| Formula | Space group | Method | Bulk modulus [GPa] |
|---|---|---|---|
| SnI2 | P-3m1 | r²SCAN+rVV10 | 15 |
| AlNi6Nb | P6_3/mmc, #194 | r²SCAN | 216 |
| Hf9Mo4Ge | P63/mmc | r²SCAN | 144 |
| Zr5Y2Li2N8 | P-3m1, #164 | r²SCAN | 192 |
| Hf16Li8N21 | C2/m, #12 | r²SCAN | 204 |
| IrSr3O6 | P2_1/c, #14 | r²SCAN+rVV10 | 119 |
| WTl2O6 | P2/c, #13 | r²SCAN+U | 98 |
| Ir3Co2 | P6_3/mmc, #194 | r²SCAN | 301 |
| Au2Nb | I4/mmm, #139 | r²SCAN | 171 |
| KCo4Ga5 | P4/nmm | r²SCAN+rVV10 | 38 |
| Pd5Ga2Ge | Pbam | r²SCAN | 147 |
| Os10Ta3Hf2Sc5 | I4/mmm, #139 | r²SCAN | 232 |